Calculations on a surface Zr atom (bonded to 6 O, and to S of the adsorbate; 1.1 Å below the adsorbate-free surface's top heavy atom) beside reacted EtSH (split into C2H5S (on Zr) and H (on O)) on bare, unpassivated (001) surface of the monoclinic polymorph of ZrO2 (adsorption density 0.93 nm⁻²) with r2SCAN ΔSCF on r2SCAN+rVV10 geometries (remark: its lab check passed, but had no case like this; the surface is metastable, as it has a lower form; other products may be lower; less sure for a transition metal in a compound) yield a XPS chemical shift of Zr 3d5/2 from the substrate component of 0.12 eV, an initial-state contribution to the Zr 3d5/2 core-level shift relative to the substrate peak of 0.22 eV and a core-hole screening contribution to the Zr 3d5/2 BE shift relative to the substrate signal of -0.10 eV.